First-principles data

- Ca4 Ni1 Pd1 Rh2 Zn2 (No. 8): SevenNet-0 (machine-learned potential) volume 20.8 Å³ per atom
- Rb2 S4 Sn1 Th1 (No. 10): HSE06 hybrid DFT theoretical band gap 2.04 eV
- CuAl2-type In2Cu (I4/mcm), +1.5% shear strain between [001] and [100]: MACE-MPA-0 (machine-learned potential) energy relative to the unstrained cell 0.175 meV/atom, shear stress 0.184 GPa
- Au1 Ca1 Si1 Zn2 (No. 107), -2.4% [100] uniaxial strain: r2SCAN meta-GGA lattice constant c 11.09 Å, density 7.137 g/cm³, mean distance to the nearest neighbour 2.596 Å, shortest distance from Ca to its first shell of neighbours 3.132 Å, longest distance from Ca to its first shell of neighbours 3.587 Å, mean transverse strain 0.589 %
- A15 Nb3Sn (Pm-3n), +2% uniaxial strain along [111], other dimensions held: DFT (PBEsol) lowest optical phonon at the zone centre (negative if imaginary) 83.79 cm⁻¹
- K4PdP2S8 (P-1): B3LYP theoretical smallest direct gap 3.176 eV
- As3 Bi1 K1 Rb3 Sr4 (No. 107): optPBE-vdW hole mass (harmonic mean over directions) 0.941 m_e, energy of mixing from KRb3Sr4Bi4 and KRb3Sr4As4 in the I4mm structure 9.271 meV/atom
- F6 Mg1 Tl2 Zn1 (No. 225): DFT-LDA highest zone-centre vibration of the computed cell 490.0 cm⁻¹
- Ba2Ga3Si (P6/mmm), -3% biaxial strain in the (11-20) plane: optB86b-vdW density of states within about 0.4 eV of the Fermi level 0.507 states/eV per atom
- Co1 Si1 Ti1 (No. 62): DFT (PBEsol) (remark: without LO-TO splitting) top optical phonon 453 cm⁻¹
- Al1 Ta2 W1 (No. 123): DFT (PBEsol) volume 16.5 Å³ per atom
- B3 C1 Y2 (No. 44): HSE06 hybrid DFT density of states within about 0.2 eV of the Fermi level 0.194 states/eV per atom
- Te2 V1 (No. 187), under biaxial strain of +2% in the (0001) plane, other dimensions fixed: rVV10 largest spin moment on one atom 1.099 μB, energy relative to the unstrained cell 7.564 meV/atom, mean in-plane stress, positive in tension 1.959 GPa
- C1 Si1 (No. 187): GFN1-xTB (tight binding) theoretical band gap 2.25 eV [measured: C1 Si1 (hexagonal, c = 1.5117 nm, P63mc): band gap 2.86 eV (300 K)]
- Au1 Cu1 F6 (No. 148): DFT (PBEsol) (remark: without LO-TO splitting) top optical phonon 546 cm⁻¹
- Ga2 Pd1 Pt1 Zr2 (No. 187): PET-OMAD-S (machine-learned potential) (remark: without LO-TO splitting) top optical phonon 238 cm⁻¹
- Cl6 Cs1 Fr2 K3 (No. 12), fixed Fr2CsK3Br6 cell: HSEsol+SOC theoretical smallest direct gap 5.432 eV
- Cl2 La2 O1 S3 Sr2 (No. 6): HSE06 hybrid DFT energy of formation -2.46 eV per atom
- Cs1 K1 Rb2 S2 (No. 115), +2.4% [100] uniaxial strain: r2SCAN meta-GGA energy relative to the unstrained cell 1.174 meV/atom, uniaxial stress, positive in tension 0.401 GPa
- As3 Bi1 Cd2 Sn2 (No. 5): SOGGA (remark: without LO-TO splitting) top optical phonon 218 cm⁻¹
- wurtsalt ZnZrN2 (P3m1): r2SCAN+D3(BJ)-ATM static permittivity 35.1
- I1 La1 S1 (No. 166): optB86b-vdW volume 34.8 Å³ per atom
- CsLaIn2I6 (R3): PET-OMAD-S+D3(BJ) (machine-learned potential) lowest optical phonon at the zone centre (negative if imaginary) 18.12 cm⁻¹
- Cu1 Nb1 Rh2 (No. 123): DFT (PBEsol) lowest optical phonon at the zone centre (negative if imaginary) 139.3 cm⁻¹
- Hg1 Na2 Se2 (No. 139), (001) in-plane biaxial strain of -1.6%: r2SCAN meta-GGA volume 28.6 Å³ per atom
- Cu1 Ir1 (No. 129): DFT (PBEsol) (remark: without LO-TO splitting) top optical phonon 246 cm⁻¹
- Ir2 Ru1 W1 (No. 63): r2SCAN meta-GGA (remark: without LO-TO splitting) top optical phonon 241 cm⁻¹
- Al2 Ir1 (No. 189): AM05 density of states within about 0.2 eV of the Fermi level 0.243 states/eV per atom
- Ag1 Cu1 Sb1 (No. 129): r2SCAN meta-GGA volume 18.8 Å³ per atom
- Al3BNP3 (Cm): SOGGA shear modulus (Hill average) 57.24 GPa, Young's modulus (Hill average) 145.7 GPa, Poisson's ratio (Hill average) 0.273, longitudinal speed of sound in a polycrystal 8.261 km/s, transverse speed of sound in a polycrystal 4.616 km/s, elastic Debye temperature 615.6 K
- Li2MnSnSe4 (I-4): BLYP (remark: doubtful) hole mass (harmonic mean over directions) 1.322 m_e
- As4 Ca1 Sr7 (No. 160), fixed Sr7CaP4 cell: DFT (PBEsol) density of states within about 0.4 eV of the Fermi level 0.564 states/eV per atom